Within B3PW91, CuAl2Se3Br in Cm (on the lattice of CuAl2Se3I) is found to have a computed minimum direct band gap of 2.667 eV.

Within CAM-B3LYP, K5CuSb2 in R-3m is found to have a computed minimum direct band gap of 3.971 eV.

yttrium oxytelluride in P-3m1 was studied in HSE, where its computed minimum direct band gap equals 1.586 eV and its reciprocal of the direction-averaged inverse hole effective mass equals 0.367 mₑ.

KGa2F7 in Cmmm (on the lattice of KSc2F7) was studied in LDA, where its computed minimum direct band gap equals 2.777 eV.

Within HSE, stannite-type copper zinc tin sulfide is found to have a computed minimum direct band gap of 1.197 eV.

rutile stannic oxide (+3% biaxial strain in the (100) plane, other dimensions held) was studied in LDA (remark: doubtful: the gap is so narrow that the bands may be crossed or inverted), where its computed minimum direct band gap equals 0.108 eV. In the lab, unstrained SnO2 (rutile, P42/mnm) shows a band gap of 3.7 eV.

Cs2Ag3H5 in C2/m (on the lattice of Cs2Na3H5) was studied in DD-r²SCANH, where its computed minimum direct band gap equals 2.743 eV.

Within r²SCAN0, Ga2InAs3 in P63mc is found to have a computed minimum direct band gap of 1.500 eV.